{"formula": "BaCaGa4P4", "sg": "P-3m1, No. 164", "xc": "optB88-vdW", "density of states within about 0.2 eV of the Fermi level [states/eV per atom]": 0.043}
{"formula": "Cd4S3Se", "sg": "P-43m", "case": "neutral S-on-Se antisite, 32-atom cell, from the pure elements", "xc": "GGA-PBE", "formation energy [eV]": -0.1}
{"formula": "TiNbN2", "sg": "I41/amd, No. 141", "case": "Nb(Ti)⁰, 32 atoms/cell", "xc": "LDA", "density of states within about 0.4 eV of the Fermi level [states/eV per atom]": 0.471}
{"formula": "Ag5Cl3Br2 (100)", "sg": "Immm, No. 71", "case": "thickness t = 3.9 Å", "xc": "LDA", "ionization potential [eV]": 6.5}
{"formula": "Sr2HfSnO6", "sg": "I4/m, No. 87", "xc": "GGA-PBEsol", "remark": "doubtful", "hole mass (harmonic mean over directions) [m_e]": 2.132}
{"formula": "W2HfMoSe8", "sg": "P1, No. 1", "xc": "vdW-DF2", "volume [Å³ per atom]": 24}
{"formula": "Sn5SiC6", "sg": "P31m, No. 157", "xc": "HSE", "calculated band gap [eV]": 2.4}
{"formula": "Ta2NbN3", "sg": "P-6, No. 174", "case": "V(Nb)⁰, 36-atom simulation cell, with respect to the elemental phases", "xc": "GGA-PBE", "formation energy [eV]": 3.7}
{"formula": "B20 MnSi", "sg": "P213", "case": "(001) surface, 8.9 Å film", "xc": "GGA-PBEsol", "density of states within about 0.2 eV of the Fermi level [states/eV per atom]": 0.564, "spin polarisation near the Fermi level [%]": -36.30, "largest spin moment on one atom [μB]": 2.568}
{"formula": "Ta3WN4", "sg": "P-6m2, No. 187", "case": "V(Ta)⁰ (site 1 of 2), 32-atom simulation cell, with respect to the elemental phases", "xc": "r²SCAN", "formation energy [eV]": 1.6}
{"formula": "awaruite (Ni3Fe)", "xc": "GGA-PBEsol", "lattice constant a [Å]": 3.488, "density [g/cm³]": 9.077, "mean distance to the nearest neighbour [Å]": 2.466, "shortest distance between two atoms [Å]": 2.466, "experimental value": "a = 3.54 Å (L1_2)"}
{"formula": "NiZn", "case": "(110) film, about 12 Å thick", "xc": "GGA-PBE", "work function [eV]": 4.5}
{"formula": "magnesium monoxide (110)", "case": "thickness t = 11.9 Å", "xc": "r2SCAN+rVV10", "ionization potential [eV]": 4.9, "experimental value": "MgO (Fm-3m): ionisation energy 6.7 eV (MIES)"}
{"formula": "In2Sb2Te5Se", "case": "sheet", "xc": "GGA-PBEsol", "remark": "doubtful", "ionization potential [eV]": 5.3}
{"formula": "Ca3La3Pb2", "sg": "R-3m, No. 166", "xc": "SevenNet-l3i5 (machine-learned potential)", "bulk modulus [GPa]": 32}
{"formula": "L10 NiFe", "sg": "P4/mmm", "xc": "r²SCAN", "net magnetic moment [μB per atom]": 1.8, "experimental value": "Fe0.5Ni0.5 (alloy, Fm-3m): saturation moment per atom 1.56 μB (single crystal, 300 K, disordered, volume magnetization)"}